Computed values

crystal; symmetry; system; method; remark; result
chalcostibite CuSbS2; -; fluorine dopant on a sulfur site, site 4c at 0.38 0.25 0.6; r2SCAN+rVV10 with HSE06 band edges; further charges may be stable; emission width at 300 K (hole capture at charge -1) 0.29 eV
perovskite SrHfS3; Pnma; cobalt dopant on a hafnium site, in the growth that favours it most; r2SCAN with HSE06 band edges; -; formation energy with Fermi level at valence band top (charge -3) 6.09 eV